DFT results

[HISS] a Ge dangling bond (backed by two Si and one Ge) near the interface of SiO2 on relaxed Si0.25Ge0.75(001), 1.4 Å into the Si0.25Ge0.75 from interface 1, total charge +1, reaction: Ge-H + H in a bond of the channel → bare Ge + H2 (remark: one path at one site in one model; the same calculation in HSE06 missed its lab check): E_TS relative to isolated DB⁰ + H2(g) + h⁺ at the Si0.25Ge0.75 VBM = 1.01 eV, energy of the final state with respect to the bare neutral dangling bond, a free H2 molecule and a hole at the Si0.25Ge0.75 valence band maximum = 0.05 eV